Calculations on TiCl4 adsorbed on methylated amorphous SiO2 (a model of SiOCH), with 2.8 Si-CH3 and 1.4 OH per nm² (1.45 nm² cell) with transition-state theory on HSE06-D3(BJ)//r2SCAN+rVV10 (remark: not checked against measurements; one patch of a glass that a learned potential made; the slab may have a lower form) yield a molecular desorption activation energy from the local Arrhenius slope at 250 °C of 0.59 eV, a log10 of the rate constant for non-dissociative desorption in s⁻¹ at 150 °C of 9.8, a log10 of the rate constant for non-dissociative desorption in s⁻¹ at 250 °C of 11.1, a log10 of the rate constant for non-dissociative desorption in s⁻¹ at 350 °C of 12.0 and a log10 of the rate constant for non-dissociative desorption in s⁻¹ at 450 °C of 12.6.